Calculated properties

Within r2SCAN+rVV10, the (1-102) surface of α-Al2O3 with 4.1 HF per nm² adsorbed on the clean surface (surface unit cell of 1.22 nm²) is found to have a mean Bader charge (added F bonded to 1 Al) of -0.88 e and a mean F-Al bond length (added F bonded to 1 Al) of 1.713 Å.
Within PBEsol on r2SCAN geometries, P_Ti in a-Ti38B25N37 (avg. over sites) (remark: not checked against measurements; a learned potential made the glass) is found to have a substitution energy (against bulk P and bulk Ti) of 3.61 eV.
the reaction CHCHC* → CHC* + CH* on Mo/Si-terminated tetragonal MoSi2(110) was studied in r2SCAN+rVV10//rev-vdW-DF2 (remark: not checked against measurements), where its reaction energy (each species adsorbed separately) equals 0.15 eV.
N on O's site next to a vacancy of O in rutile GeO2 (space group P42/mnm) (charge 0, spin 1/2, about C2v symmetry, nucleus: Ge with 1 N at 1.88 Å and 5 O at 1.90 to 1.98 Å, 6.25 Å from the atom with the most spin) was studied in HSE06 (remark: this charge is never the stable one; the isotropic part lacks core polarization), where its isotropic ⁷³Ge hyperfine coupling a equals -62.0 MHz and its axial ⁷³Ge hyperfine coupling b (A∥ = a + 2b) equals -1.51 MHz.